Formula; Case; Theory; Remark; Result
V_N near the Al2O3/GaN(0001) interface; depth 4.1 Å in GaN, interface 1 = Ga-polar (0001) GaN meeting Al2O3, 4 Ga nearest neighbours; r2SCAN; "one site in one model; the same calculation in HSE06 missed its lab check"; ε(+1/0) − E_VBM, GaN 2.29 eV
an N vacancy near the interface of pseudomorphic Al0.25Ga0.75N on GaN(0001); 6.1 Å into the Al0.25Ga0.75N from interface 1, the Ga face, (0001), of GaN against Al0.25Ga0.75N, at a site bonded to 1 Al + 3 Ga; HISS; "one site in one model; a metastable level in HSE06; the same calculation in HSE06 missed its lab check"; "ε(+3/+2) − E_VBM, GaN 0.96 eV; ε(+2/+1) − E_VBM, GaN 0.91 eV"
O vacancy near the interface of a SiO2 layer on the polar faces of GaN; GaN(000-1)/a-SiO2, N face, interface 2, 4.8 Å into a-SiO2, site coordinated by 2 Si; HSE06; "one site in one model; a metastable level; a nearby site is lower; a lower state of another sort isn't counted; this method missed its lab check"; "ε(+2/+1) − E_VBM, GaN 1.45 eV; conduction band minimum of GaN minus the (+2/+1) charge transition level 1.76 eV; E_t − E_v (+2/+1), a-SiO2 2.48 eV; E_C − E_t (+2/+1, a-SiO2) 4.99 eV"
N vacancy near the interface of a Si3N4 layer on the polar faces of GaN; GaN(000-1)/a-Si3N4, N face, interface 2, 4.0 Å into a-Si3N4, site coordinated by 3 Si; HSE06; "one site in one model; a metastable level; not converged with the cell's size; this method missed its lab check"; "ε(+3/+2) − E_VBM, GaN 2.42 eV; conduction band minimum of GaN minus the (+3/+2) charge transition level 0.79 eV; E_t − E_v (+3/+2), a-Si3N4 2.02 eV; E_C − E_t (+3/+2, a-Si3N4) 2.42 eV"